Computed values

| compound | symmetry | case | functional | cell volume per atom [Å³/atom] |
|---|---|---|---|---|
| Pb6SSe3Te2 | P3m1 | - | PET-OMAD-S (machine-learned potential) | 29.5 |
| Pb₃SnZn₂Rh₈Fe₂ | I4/mmm, no. 139 | - | DFT (r2SCAN) | 15.5 |
| Zn₂Os₂LaC | P4/mmm, no. 123 | - | mBEEF | 15.7 |
| Ti₂CeB₂ | I4/mmm, no. 139 | - | DFT (PBEsol) | 13.9 |
| Hf₂PbBaO₆ | Pmm2, no. 25 | - | DFT (PBEsol) | 14.2 |
| AlW₆Mo | R3̄m, no. 166 | - | DFT (PBEsol) | 15.5 |
| In₅RhHf | P4/mmm, no. 123 | at 0.5 GPa | DFT (PBEsol) | 21.0 |
| ordered Si₂.₅Sn₁.₅C | Cm, no. 8 | at 5 GPa | DFT (PBEsol) | 17.6 |
| BaVSbO6 | P312 | - | DFT (r2SCAN) | 14.9 |
| PbSnBa₂O₆ | P4/mmm, no. 123 | - | SevenNet-l3i5 (machine-learned potential) | 15.6 |
| ordered Hg₀.₃₇₅Zn₀.₆₂₅S₀.₇₅Se₀.₂₅ | P3m1, no. 156 | -0.8% biaxial strain in the (0001) plane | MACE-MPA-0 (machine-learned potential) | 23.2 |
| HfCdN₂ | P3m1, no. 156 | - | DFT (r2SCAN) | 13.6 |